Computed values

PBEsol run on Cu (Fm-3m), substitutional Pt (Cu site) at the 1/2⟨110⟩ dislocation of edge character, b = 1/2⟨110⟩, line direction ⟨112⟩, slip plane (111), defect spacing of 8.7 Å along the line finished: distance from Pt to its nearest atom (at the core) = 2.51 Å, Löwdin charge of Pt (at the core) = -0.26 e, distance of its best site from the core's centre = 4.3 Å, excess Voronoi volume of its best site in the clean core = 5.9 %